Calculated properties

Crystal  Case  Method  Remark  Ga 2p chemical shift in binding energy, referenced to the average of all Ga sites in the defect-free film [eV]
InGaZnO4 (amorphous, low density, 4.75 g/cm³)  Ga atom (neighbours O at 1.85, 1.91 and 1.96 Å; H at 1.54 Å; nearest metal Zn at 3.19 Å; 1.54 Å from the defect) at interstitial H (charge -1; as H on metal; nearest metals Ga at 1.5 Å, Ga at 3.6 Å, Ga at 3.6 Å and Zn at 3.9 Å)  LAK ΔSCF on r2SCAN geometries  not checked against measurements; a learned potential made the glass; usually not the lowest form at this charge; without the cell's charged background, about 0.2 eV higher per unit of positive charge  -0.10